orthorhombic Hf4AuZn3 in Pmm2, #25, Ti on the Hf site (next to 2 Au, 6 Hf and 5 Zn), 1 out of 16
functional: MACE-MPA-0 (machine-learned potential)
ΔE_sub: 0.17 eV

orthorhombic CoNiB in Fdd2, #43
functional: DFT-HSE06
calculated VBM–CBM gap: 0.00 eV

Zr6C2O in Pnnm, (010) surface, 11.3 Å film
functional: DFT-r2SCAN
average DOS within approximately ±0.2 eV of the Fermi level: 0.782 states/eV per atom

monoclinic Ga7P2Sb5 in Cm, #8, neutral vacant Ga site (site 7 of 7), supercell size: 42 atoms, reference: pure elements
functional: PBEsol+D3(BJ)
remark: doubtful: it includes the strain energy of another functional's geometry
formation energy: 2.79 eV